Calculated properties

SnGe5Si8 in R3m, #160, neutral Ge on the Si site (site 1 of 8), cell size N_atoms = 42
functional: DFT-HSE06
density of states within about 0.4 eV of the Fermi level: 0.049 states/eV per atom

Mg3TiRh4 in P4/mmm, neutral Rh vacancy, 32-atom cell
functional: HISS
density of states within about 0.4 eV of the Fermi level: 0.280 states/eV per atom

CrCoB in Fmmm, #69
functional: DFT-r2SCAN
density of states within about 0.4 eV of the Fermi level: 0.704 states/eV per atom
spin polarisation near the Fermi level: -22.24 %
largest spin moment on one atom: 1.381 μB

La8P3NTe4 in R-3m, neutral La interstitial, 32-atom cell
functional: DFT-HSE06
density of states within about 0.4 eV of the Fermi level: 0.314 states/eV per atom

Ti3Co in Cmcm, #63
functional: GAM
density of states within about 0.4 eV of the Fermi level: 1.391 states/eV per atom

La2Zn7Ga in P-4m2, neutral Zn vacancy (site 5 of 5), 30-atom cell
functional: DFT (LDA)
density of states within about 0.4 eV of the Fermi level: 0.591 states/eV per atom

Zr2BTe in P6_3/mmc, #194, Te-site Br, x_Br = 12.5%
functional: r2SCAN+SOC
density of states within about 0.4 eV of the Fermi level: 0.409 states/eV per atom

Ru4Co7Ni in P3m1, #156
functional: N12
density of states within about 0.4 eV of the Fermi level: 1.280 states/eV per atom
spin polarisation near the Fermi level: -21.95 %
largest spin moment on one atom: 1.641 μB